Simulation summary

Q: What does r²SCAN give for YAgSe2 (yttrium silver selenide) (space group P2_12_12_1)?
A: The strongest infrared line is 147 cm⁻¹, the strength of the strongest infrared line is 336 km/mol per formula unit, the strength per volume of all the infrared lines is 11.37 km/mol per Å³, the share of the strongest infrared line in the strength of all is 30 % and the highest vibration at Γ, without the longitudinal shift is 226 cm⁻¹.